{"compound": "gas-phase reaction Cu(acac)(CO) → Cu(acac) + CO", "system": "acac: acetylacetonato", "method": "a collision-limit estimate on CCSD(T)//PBE0-D3(BJ)", "remark": "not checked against measurements", "log10 of an upper bound on the high-pressure rate constant in s⁻¹ (200 °C)": 1.1, "log10 of an upper bound on the high-pressure rate constant in s⁻¹ (300 °C)": 4.0, "log10 of an upper bound on the high-pressure rate constant in s⁻¹ (400 °C)": 6.0}
{"compound": "the gas-phase reaction Zr(NMe2)3(dmp) → Zr(NMe2)3 + dmp", "system": "dmp: 3-dimethylaminopropyl", "method": "a collision-limit estimate on PBE0-D3(BJ)", "remark": "not checked against measurements", "log10 of an upper bound on the high-pressure rate constant in s⁻¹ (200 °C)": -14.1, "log10 of an upper bound on the high-pressure rate constant in s⁻¹ (300 °C)": -7.9, "log10 of an upper bound on the high-pressure rate constant in s⁻¹ (400 °C)": -3.6}